bare Cu(100), ordered monolayer of the phosphonic acid C11H25O3P (R-PO(OH)2 → RPO3H* + ½ H2, R = undecyl), 3.94 molecules per nm², 1 per cell; optB88-vdW on rev-vdW-DF2 geometries (remark: not checked against measurements); reaction energy per molecule (from the uncoated surface and the gas, negative if favourable): -2.96 eV
(0001) surface of β-Si3N4 with NH2 and NH coverages of 6.0 and 6.0 nm⁻², surface N atom (bonded to H and Si, and to Hf of the adsorbate; level with the adsorbate-free surface's top heavy atom) beside the adsorbed product of the step N-H* + N-Hf(NH2)3* → (N)2Hf(NH2)2* + NH3 (earlier: HfCl4 binds at N-H and loses Cl as HCl, then NH3 replaces the grafted group's Cl with NH2, releasing HCl (three times)), coverage 0.67 per nm²; r2SCAN+rVV10 (remark: the product may have lower forms); bond length N-H: 1.02 Å; bond length N-Si: 1.73 Å; bond length N-Hf (to the adsorbate): 2.08 Å
baddeleyite-type HfO2, P replacing Hf (PHf), charge 0, spin 1/2, about C1 symmetry, nucleus: O with 1 P at 1.57 Å and 2 Hf at 2.22 to 2.26 Å, 1.57 Å from the atom with the most spin; HSE (remark: this charge is never the stable one); isotropic ¹⁷O hyperfine coupling a: -37.5 MHz; axial ¹⁷O hyperfine coupling b (A∥ = a + 2b): -16.8 MHz; quadrupole coupling eQVzz/h of ¹⁷O: -5.74 MHz; field-gradient asymmetry η: 0.36; net spin on the atom (in its Voronoi cell): 0.089 electrons; net s spin on the atom (in its PAW sphere): 0.005 electrons
CHCHCHCHCH* on Mo(110); rev-vdW-DF2; shortest bond from adsorbate C to surface Mo: 2.16 Å; shortest bond from adsorbate H to surface Mo: 2.01 Å; C-H bond length within the adsorbate: 1.16 Å; longest C-C bond length within the adsorbate: 1.44 Å
cubic CoSi2 (No. 225), unsupported 0.75-nm-thick nanosheet with (110) faces, made, 4 atomic layers, with 5 N atoms/nm² adsorbed in an ordered layer on the top face, 300 K, current along [001]; RPBE on rescaled r2SCAN geometries (remark: not checked against measurements); ballistic conductance per width: 4.35 G₀/nm; ballistic conductance per cross-sectional area: 0.443 ×10¹⁵ S/m²; ratio to the bulk's ballistic conductance per area: 0.562; ratio to the bulk's conductivity (at the same constant relaxation time): 0.228; ratio to the clean film's ballistic conductance (along the same crystal direction): 0.682
reaction RuO(Cp)* → RuO* + (Cp)* on Ru(10-15); harmonic transition-state theory on rev-vdW-DF2 (remark: this method missed its lab check on barriers; the barrier may be too low, as DFT didn't follow the whole path); log10 of the forward rate constant in s⁻¹ (200 °C): 10.0; log10 of the forward rate constant in s⁻¹ (300 °C): 10.6; log10 of the forward rate constant in s⁻¹ (400 °C): 10.9; log10 of the backward rate constant in s⁻¹ (300 °C, per site at unit coverages): 6.7
β-Ga2O3 (No. 12), Cu interstitial defect (Cu_i), charge +1, no free-carrier scattering, 1e20 defects/cm³, axes b < c < a; PBEsol (partly with r2SCAN force constants) + T-matrix and Boltzmann transport (remark: the same calculation in r2SCAN missed its lab check on dopants that give free carriers; the defect's scattering is probably a little low); lattice thermal conductivity at 300 K (along a): 10.8 W/(m K); lattice thermal conductivity at 300 K (along b): 17.5 W/(m K); lattice thermal conductivity at 300 K (perpendicular to a and b): 14.2 W/(m K)
diamond cubic Si (Fd-3m), Ge on Si's site next to interstitial N, charge +1; r²SCAN (remark: such values missed their lab check; one k-point can split like atoms by about 0.3 eV; the frozen core may make Si's shifts 10 to 20% too large); initial-state Si 2p binding-energy shift from the perfect crystal (one atom 1.1 Å from the defect's centre): 1.08 eV; initial-state Si 2p binding-energy shift from the perfect crystal (one atom 2.1 Å from the defect's centre): 1.39 eV; initial-state Si 2p binding-energy shift from the perfect crystal (mean over 2 atoms 3.0 Å from the defect's centre): 0.16 eV; initial-state Si 2p binding-energy shift from the perfect crystal (mean over 4 atoms 3.4 Å from the defect's centre): 0.34 eV; initial-state Si 2p binding-energy shift from the perfect crystal (one atom 3.7 Å from the defect's centre): 0.98 eV; initial-state Si 2p binding-energy shift from the perfect crystal (one atom 4.0 Å from the defect's centre): 0.48 eV